Calculated properties

Compound	Functional	Remark	Activation barrier from the separately adsorbed reactants [eV]
Rh(100) surface reaction step Al(CH3)3Cl(s) + Rh(PF3)2(s) → Rh(CH3)(PF3)2(s) + Al(CH3)2Cl(s), with (s) denoting an adsorbed surface species	RPBE//rev-vdW-DF2	a ligand is bound by another atom than usual; only an estimate, as no saddle converged	0.84